formula	system	theory	remark	shortest distance from the molecule's H to an inhibitor's F [angstrom]	vertical position of the precursor's Hf atom relative to the topmost non-hydrogen atom of the unperturbed layer, positive above [angstrom]	net Bader charge of the adsorbed molecule [e]
a-Si3N4 with 4.3 NH2/nm² and 4.3 NH/nm²	(cyclopentadienyl)tris(dimethylamido)hafnium adsorbed on a full inhibitor layer of hexafluoroacetylacetone (enol) (bound by Hhfac + NH2* → C5HO2F6* + NH3; 1.7 per nm²), slab cell with a surface area of 1.16 nm²	r2SCAN+rVV10	one patch of a glass that a learned potential made; the slab has a lower form	2.44	1.9	0.06